r2SCAN+rVV10 gives the reaction Zn(THF)* + 2 F* → Zn vacancy + ZnF2(THF)(g) at a top Zn atom (originally bonded to 4 F and 1 O) on fluorinated wurtzite ZnO(10-10), with 11.9 F per nm² (1.34 nm² cell) (remark: not checked against measurements; the surface is metastable, as it has a lower form) a desorption energy of the etch product of 2.98 eV.
ωB97M-V//ωB97X-D3(BJ) predicts that gaseous SiF(OH)3 (name: fluorotrihydroxysilane) (remark: not checked against measurements) has a vertical ionization energy of 12.27 eV and an adiabatic ionization energy of 11.39 eV.
r2SCAN+rVV10 gives MoO2Cl2 adsorbed on a full inhibitor layer of 1,2,4-triazole (bound by triazole + OH* → C2H2N3* + H2O; 3.4 per nm²) on non-crystalline SiO₂ with 4.1 surface OH groups per square nanometer (in-plane cell area 1.45 nm²) (remark: not checked against measurements; one patch of a glass that a learned potential made; the slab has a lower form) a molecular adsorption energy (negative if bound) of -1.09 eV.
harmonic transition-state theory on RPBE//rev-vdW-DF2 gives the dissociation step *CH₂NH → *CH₂ + *NH on the (110) facet of W a log10 of the forward rate constant in s⁻¹ (200 °C) of 6.5, a log10 of the forward rate constant in s⁻¹ (300 °C) of 7.7, a log10 of the forward rate constant in s⁻¹ (400 °C) of 8.6, a log10 of the backward rate constant in s⁻¹ (300 °C, per site at unit coverages) of -3.1 and a log10 of the reaction probability per collision from the gas (300 °C) of 0.0.